Computed values

Formula & Space group & Case & Functional & Remark & Result & measured \\
\hline
ordered In$_{0.5}$Ga$_{0.5}$Se & P3m1 & 2D form, 1L nanosheet & HSE06@PBE & - & computed minimum direct band gap 2.423 eV & - \\
Cs$_{2}$InCl$_{5}$ & I4mm & - & TPSS & doubtful: it includes the strain energy of another functional's geometry & formation energy from the elements -1.65 eV atom⁻¹ & - \\
paramontroseite vanadium dioxide(100) surface & - & 13.9 Å thick & WC & - & computed energy band gap 0.00 eV & bulk VO2 (P21/c): band gap = 0.6 eV (298 K) \\
Zr$_{3}$TaS$_{8}$ & R$\bar{3}$m & Nb replacing Ta (NbTa), 1 of 4 replaced & HISS & - & electronic DOS in a window of about ±0.4 eV centered on the Fermi energy 0.272 states/eV per atom & - \\
TaAlB & Cmcm & - & DFT-PBEsol & - & atomic volume 12.4 Å³/atom & - \\
CaCo$_{2}$Sn$_{2}$(101) surface & I4/mmm & 3.9 Å thick & PBEsol+SOC & doubtful & electron work function 4.35 eV & - \\
hcp gold(11$\bar{2}$0) surface & P6$_{3}$/mmc & 7.2 Å thick & DFT-r2SCAN & doubtful: the k-mesh, or the interpolation on it, may be too coarse & electron work function 5.00 eV & Au (phase not stated): work function = 5.1 eV (clean surface in vacuum) \\
IrIn$_{8}$O$_{8}$ & I4/mmm & Pb replacing In (PbIn) (site 2 of 2), 1 of 16 replaced & DFT-r2SCAN & - & energy of substitution 0.08 eV & - \\
PdAuSnBi & P3m1 & neutral vacancy on the Pd sublattice (VPd), relative to the pure elements, supercell of 36 atoms & DFT-r2SCAN & - & formation energy 0.75 eV & - \\
Y8Bi3SbTe4 & R-3m & neutral Te vacancy (site 1 of 2), 32-atom cell, from the pure elements & DFT (LDA) & doubtful: it includes the strain energy of another functional's geometry & formation energy 4.27 eV & - \\
Sr$_{2}$CaZn$_{9}$ & C2/m & - & DFT-PBEsol & doubtful: it relaxed to a cell whose proportions differ from the given one's by over 8% & lowest zone-centre optic mode frequency (negative when imaginary) 66.70 cm-1 & - \\
Ca$_{4}$Bi$_{3}$SbSe$_{8}$F$_{4}$ & I4mm & - & SevenNet-l3i5+D3(BJ) (machine-learned potential) & - & atomic volume 23.1 Å³/atom & - \\
CaLa$_{5}$S$_{8}$ & I$\bar{4}$ & neutral Ca-on-La antisite defect (CaLa) (site 1 of 2), 28 atoms per supercell & DFT-PBEsol & - & electronic DOS in a window of about ±0.4 eV centered on the Fermi energy 0.463 states/eV per atom & - \\
FeSi (iron monosilicide) & Pm$\bar{3}$m & Sb replacing Si (SbSi), 1 of 16 replaced & AM05 & doubtful: it includes the strain energy of another functional's geometry & energy of substitution 3.74 eV & - \\
NbTa4Mo4 & Imm2 & - & DFT-HSE06 & - & electronic DOS in a window of about ±0.4 eV centered on the Fermi energy 0.639 states/eV per atom; formation energy referenced to the I4/mmm phases of NbMo$_{8}$ and NbTa$_{8}$ -148.2 meV per atom & - \\
MgLa$_{3}$AlS$_{7}$ & P6$_{3}$ & As replacing S (AsS) (site 3 of 3), 1 of 14 replaced & DFT-r2SCAN & - & cell length a 10.31 angstrom; unit-cell edge length c 6.118 angstrom; d$_{avg}$ (doped site to nearest atom) 2.476 angstrom; volume change per atom 0.351 % & - \\
La$_{2}$Au$_{3}$Ag & Fmmm & Cd replacing Au (CdAu) (site 1 of 2), 1 of 18 replaced & r2SCAN+SOC & - & electronic DOS in a window of about ±0.4 eV centered on the Fermi energy 0.695 states/eV per atom & - \\
MoWCo4Ni2 & Cmmm & - & DFT-PBEsol & - & bulk modulus B 288 GPa & - \\
Ag9In2Bi & P4/mmm & neutral Ag vacancy (site 1 of 4), 24-atom cell & HSE12s & - & electronic DOS in a window of about ±0.4 eV centered on the Fermi energy 0.287 states/eV per atom & - \\
Hf$_{2}$RuRh & Fm$\bar{3}$m & - & r2SCAN+rVV10 & - & electronic DOS in a window of about ±0.4 eV centered on the Fermi energy 0.696 states/eV per atom & - \\
Hf$_{2}$NiP & P$\bar{1}$ & Se replacing P (SeP), 1 of 8 replaced & DFT-HSE06 & doubtful: it includes the strain energy of another functional's geometry & energy of substitution 0.87 eV & - \\
IrSn & P$\bar{3}$m1 & Na replacing Sn (NaSn), 1 of 18 replaced & DFT-r2SCAN & - & cell length a 3.986 angstrom; unit-cell edge length c 5.652 angstrom; average distance from the dopant site to its 6 nearest neighbors 2.861 angstrom; volume change per atom 0.166 % & - \\
GeSn$_{2}$C$_{3}$ & P1 & - & DFT-HSE06 & - & electronic DOS in a window of about ±0.4 eV centered on the Fermi energy 0.193 states/eV per atom & - \\
ScPd$_{4}$Ga$_{2}$Al & R$\bar{3}$m & - & DFT-PBEsol & - & formation energy from the elements -0.82 eV atom⁻¹ & - \\
Ag$_{7}$Cu$_{2}$(100) surface & C2/m & 8.6 Å thick & HSE12s & - & computed energy band gap 0.00 eV & - \\
TaMo2CN2 & P-6m2 & neutral Mo vacancy, 24-atom cell, from the pure elements & r2SCAN+SOC & doubtful: it includes the strain energy of another functional's geometry & formation energy 3.36 eV & - \\
LaZr$_{2}$Sn(001) surface & Cmcm & 6.6 Å thick & AM05 & doubtful: it includes the strain energy of another functional's geometry & surface energy per unit area 1.47 J m-2 & - \\
CoNi$_{2}$Al$_{2}$(001) surface & I4/mmm & 21.5 Å thick & HISS & - & electron work function 4.66 eV & - \\
Ni$_{5}$GeS$_{2}$ & I4/mmm & 2D form, 2 layers thick & r2SCAN+rVV10 & - & electron work function 5.32 eV & - \\
Mg$_{2}$AgInSe$_{4}$ & I$\bar{4}$2m & - & DFT (LDA) & - & computed largest energy gap near the Fermi level 0.980 eV; computed energy gap between occupied and unoccupied states 0.980 eV & - \\
Mg2VI6 & C2/m & - & HSE06+D3(BJ) & doubtful: it includes the strain energy of another functional's geometry & formation energy from the elements -1.48 eV atom⁻¹ & - \\
Cd$_{3}$HgMg$_{2}$O$_{6}$ & P1 & - & MACE-MPA-0 (machine-learned potential) & - & formation energy from the elements -1.55 eV atom⁻¹ & - \\